Simulation summary

- thiodithiazyl dichloride (N₂S₃Cl₂) (space group P2₁), atomically thin sheet, 2 layers: LDA (remark: doubtful) ionization potential 5.94 eV
- NaBe₄As₃ (space group R3̄m), neutral As monovacancy (VAs) (4-fold site), 32-atom cell: r2SCAN total spin magnetic moment of the cell 0.997 μB, largest single-site spin moment (m_max) 0.166 μB
- CdSn4Se5 (space group I4/mmm), (100) surface, 8.4 Å film: r2SCAN conduction band minimum below the vacuum level 3.89 eV
- layered LiMoO₂ (space group R3̄m), (101̄0) surface, 6.4 Å film: HSE06 (remark: doubtful: it includes the strain energy of another functional's geometry) surface energy per unit area 1.84 J m-2